rhombohedral MgCdInGa₃O₈ [R3m, rhombohedral] by HSE06@PBE => computed max. energy gap near E_F 3.499 eV, computed occupied-unoccupied gap 3.499 eV